r2SCAN+rVV10 predicts that NiAlGe [F-43m] has an atomic volume of 14.5 A^3/atom.